Simulation summary

compound & system & method & remark & Fermi contact term for ⁶⁹Ga [MHz] & anisotropic part (A∥ − a_iso)/2 of the ⁶⁹Ga hyperfine interaction [MHz] \\
\hline
alpha-GaN & complex formed by a phosphorus atom occupying a nitrogen lattice site and an iron atom occupying a gallium lattice site, charge +1, spin 2, about C3v symmetry, nucleus: Ga with 4 N at 1.96 Å, 5.58 Å from the atom with the most spin & PBEsol on HSE06 geometries & may be spin-contaminated; the isotropic part lacks core polarization & -1.79 & 0.07 \\
monoclinic Ga2O3 & complex formed by a calcium atom occupying a gallium lattice site and an aluminum atom occupying a gallium lattice site, charge +1, spin 1, on the Ga site with 6 O at a mean 2.00 Å and the Ga site with 6 O at a mean 2.00 Å, about C1 symmetry, nucleus: Ga with 4 O at 1.80 to 1.90 Å, 1.9 Å from the atom with the most spin & PBEsol on HSE06 geometries & the isotropic part lacks core polarization & -29.6 & 0.82 \\